[r2SCAN] Co2TeO3Cl2 (space group P21/m), sheet, 1 layer: highest spin magnetic moment among all atomic sites = 2.594 μ_B